DFT results

Crystal, Space group, Case, Method, Remark, Formation energy per atom [eV/atom]
Nb2Sn2Pb4O13, Imm2, -, revTPSS, doubtful: it includes the strain energy of another functional's geometry, -1.84
In2AuSb2, C2/c, -, AM05, doubtful: it includes the strain energy of another functional's geometry, -0.08
MgCd2Br6, P-3m1, -, PET-OMAD-S (machine-learned potential), -, -0.96
ordered In0.25Ga0.25Al0.5Sb, P-42m, -, DFT-PBE, -, -0.14
Y2HfZrO7, Cm, -, DFT-PBE, -, -3.38
ordered MoSSe0.25Te0.75, Pm, -, PET-OMat-S+D3(BJ) (machine-learned potential), -, -0.69
ordered Ba0.5Ca0.5ZrO3, P4/mmm, -, DFT-PBE, -, -3.24
CdYNaN2, P-4m2, -, PET-MAD-S 1.6 (machine-learned potential), -, -0.43
GaBe3, P-6m2, -, DFT-r2SCAN, -, 0.37
ZrAl2BaO6, P4/mmm, -, BLYP, doubtful: it includes the strain energy of another functional's geometry, -3.15
ordered W0.5Mo0.5SiC2, P3m1, "P3m1 chemical order, 10% hetero-pairs", AM05, doubtful: it includes the strain energy of another functional's geometry, 0.22
ZnTi3, Pmm2, -, PET-OMat-S (machine-learned potential), -, -0.04